Fe6Ge6Mn [P6/mmm] by N12 -> near-Fermi-level density of states (DOS, window half-width ≈ 0.4 eV) 0.895 states/eV per atom, near-EF spin polarization -44.19 %, largest atomic spin magnetic moment 3.525 Bohr magnetons